At the HSE06 level, LuPdAu3 in Cm (remark: doubtful: it includes the strain energy of another functional's geometry) shows an energy of mixing ΔE_mix (reference states: LuPd4 and LuAu4, both in space group I4/m) of -32.34 meV/atom.